compound; space group; method; remark; result
BaGeP2S6; P21; HSE06 hybrid DFT; -; computed least direct gap 3.35 eV
ScZn3P3; R3m, no. 160; HSE06 hybrid DFT; -; computed least direct gap 1.34 eV
SrBi2O4; C2/m; HSE06 hybrid DFT; -; computed least direct gap 3.84 eV
ZnWO2Cl4; Cm, no. 8; HSE06 hybrid DFT; -; computed least direct gap 2.81 eV
Cu2GaBSe4; I-4, no. 82; HSE06 hybrid DFT; -; "computed least direct gap 2.12 eV; density 5.57 g/cm³"
RbSnBr3; Pmc21; HSE06 hybrid DFT; -; computed least direct gap 1.76 eV
AlC2O3; C2/m, no. 12; HSE06 hybrid DFT; -; computed least direct gap 4.34 eV
RaBaNH; R-3m; r²SCAN+rVV10; -; computed least direct gap 1.62 eV
Li4Mg3In4Cl14; Cmmm, no. 65; HSE06 hybrid DFT; -; computed least direct gap 4.03 eV
LiCdGaF6; P-31c, no. 163; DFT (PBE); -; computed least direct gap 4.46 eV
YbMg2Sb2; P-3m1, no. 164; HSE06 hybrid DFT; -; computed least direct gap 1.78 eV
GeAs2S; Pmmn, no. 59; HSE06 hybrid DFT; -; computed least direct gap 0.51 eV
Ba4BN3H2; P-3m1, no. 164; HSE06 hybrid DFT; -; "computed least direct gap 2.59 eV; density 4.46 g/cm³; energy above competing phases 58 meV/atom"
MgMn3S4; Pm-3m, no. 221; HSE06 hybrid DFT; -; computed least direct gap 3.30 eV
L-SbOF; -; HSE06 hybrid DFT; -; computed least direct gap 4.48 eV
CsScS3; P2_1/c, no. 14; HSE06 hybrid DFT; -; computed least direct gap 3.23 eV
NaAlP2O7; P21/c; HSE06 hybrid DFT; -; computed least direct gap 7.30 eV
RbHgGeF6; C2/m, no. 12; HSE06 hybrid DFT; -; "computed least direct gap 4.45 eV; density 4.21 g/cm³"
LaSeCl; Pnma, no. 62; HSE06 hybrid DFT; -; computed least direct gap 3.60 eV
KLiO; P63/mmc; HSE06 hybrid DFT; -; "computed least direct gap 4.18 eV; density 2.50 g/cm³; energy above competing phases 87 meV/atom"
Na3H3Se2S; P21/m; HSE06 hybrid DFT; -; computed least direct gap 3.78 eV
AgBaTeF; P4/nmm, no. 129; HSE06 hybrid DFT; -; computed least direct gap 2.52 eV
Nd3CuSnS7; P6_3, no. 173; HSE06 hybrid DFT; 4f levels left out; computed least direct gap 2.75 eV
Cs2Cu2TiSe4; P42/mcm; HSE06 hybrid DFT; -; computed least direct gap 2.68 eV